{"compound": "ordered Hf0.5Zr0.5O2", "space_group": "Pc", "system": "substitutional silver impurity at the hafnium site, total magnetic moment 1 μB for q = -2 and 0 μB for q = -3", "method": "HISS + one-dimensional multiphonon theory with HSE06 coupling", "remark": "the host also self-traps holes; from an extrapolated curve; other routes probably dominate; depends on where the coupling is taken; such values missed their lab check badly, and real capture can be far faster", "hole capture cross section by direct multiphonon emission at 300 K for the defect in charge state -3 [cm²]": 7.4e-24}